At the DFT-HSE06 level, SrMg5In2(010) surface (Immm, #71) (4.3 Å slab) shows a workfunction of 3.14 eV.

At the r2SCAN+D3(BJ) level, ordered Cd0.5Hg0.5S(10-10) surface (R-3m, #166) (5.9 Å slab) shows an E_surf of 0.46 J/m².

According to DFT-r2SCAN, TaRu2In(110) surface (P4/mmm, #123) (9.0 Å slab) has an E_surf of 2.12 J/m².

At the PBEsol+D3(BJ) level, the (100) surface of GaAl2AsSb2 (I-4m2) (4.2 Å film) (remark: doubtful: it includes the strain energy of another functional's geometry) shows an E_surf of 0.77 J/m².

At the GAM level, a Ru_Cu center in stannite Cu2HgSnSe4 (I-42m, #121) (on 1 of 8 sublattice sites) (remark: doubtful: it includes the strain energy of another functional's geometry) shows a substitution energy E_sub of 1.98 eV.

According to DFT-HSE06, IrRhZnSn(110) surface (F-43m, #216) (6.6 Å slab) (remark: doubtful: it includes the strain energy of another functional's geometry) has an E_surf of 1.41 J/m².

According to AM05, LiAl3Cu12 (Im-3m) has a mean density of states in a window of roughly ±0.4 eV centred on E_F of 0.295 states/eV per atom.

At the DFT-r2SCAN level, Mg2YAu2(100) surface (I4/mmm, #139) (8.1 Å slab) shows a workfunction of 3.65 eV.

At the HISS level, Mo substituting for Mn in MnAl6 (Cmcm) (1 in 4) shows a mean density of states in a window of roughly ±0.4 eV centred on E_F of 0.201 states/eV per atom.

According to DFT (LDA), TiAgIn(100) surface (C2/m, #12) (14.3 Å slab) has a magnetic moment per atom of 0.04 Bohr magnetons per atom.

According to RS-DDH, Ba3W2O9 (R-3c, #167) has a calculated max. energy gap near E_F of 5.970 eV and a calculated E_LUMO − E_HOMO of 5.970 eV.

According to SevenNet-0 (machine-learned potential), Sc3RhGaAl2Sn2 (Amm2, #38) has a bulk modulus B of 70 GPa.

At the vdW-DF-C09 level, CoCu2Al8 (C2/m) shows a mean density of states in a window of roughly ±0.4 eV centred on E_F of 0.314 states/eV per atom.

At the DFT (LDA) level, ordered Cd0.625Hg0.375O (P1, #1) shows an effective mass of electrons of 2.73 m0.

According to HSE12s, a (10-10) film of Hf2Si (about 12 Å thick, with Zr for the outermost Hf) has a calculated energy gap of 0.00 eV.

At the DFT-PBEsol level, Ca3W2N6(101) surface (I4/mmm, #139) (7.6 Å slab) shows an E_surf of 1.07 J/m².

According to r2SCAN-L, Ti5Si (R32, #155) has a mean density of states in a window of roughly ±0.4 eV centred on E_F of 0.947 states/eV per atom.

According to vdW-DF2, Ti5Al (Cmmm) has a mean density of states in a window of roughly ±0.4 eV centred on E_F of 1.395 states/eV per atom.

At the DFT-HSE06 level, the (001) surface of Ge2Si5 (C2/m) (17.6 Å film, hydrogen-capped) shows a nucleus-to-nucleus film thickness excluding hydrogen atoms of 16.70 Å and a minimum pair distance r_min (H atoms omitted) of 2.350 Å.

At the HISS level, SrCa5Se6(010) surface (C2/m, #12) (18.9 Å slab) shows a calculated energy gap of 3.02 eV.

According to r2SCAN+SOC, a B_C center in Mg2Rh6C (Fm-3m, #225) (on 1 of 4 sublattice sites) has a substitution energy E_sub of -0.74 eV.

According to DFT-PBEsol, an Au_Zn center (site 3 of 3) in Ca2PdZn4Si3 (P-4m2, #115) (on 1 of 12 sublattice sites) (remark: doubtful: it relaxed to a cell whose proportions differ from the given one's by over 8%) has a mean density of states in a window of roughly ±0.4 eV centred on E_F of 0.324 states/eV per atom.

At the DFT-r2SCAN level, a neutral V_Ir center (4-fold site) in Ca2Ir3PdGe4 (P-4m2, #115) (30 atoms per supercell) shows a mean outward displacement of first-shell atoms from the defect site of -0.012 Å and a greatest distance moved by any host atom of 0.071 Å.

According to r2SCAN+rVV10, a Na_Ta center in L12 TaRh3 (Pm-3m, #221) (on 1 of 8 sublattice sites) has a mean density of states in a window of roughly ±0.4 eV centred on E_F of 0.647 states/eV per atom.